Computed values

Crystal	Symmetry	Case	Functional	Remark	Binding energy Eb between the vacancy and the S interstitial (zero-point vibrations omitted, positive if binding is favourable) [eV]	Trapping energy of interstitial sulfur at the vacancy (positive if trapping is favourable, including r2SCAN zero-point energy) [eV]
RhSi	No. 62	one S atom captured by the Si monovacancy, S next to 6 Rh and 2 Si	PBEsol on rescaled r2SCAN geometries	not checked against measurements	5.55	5.58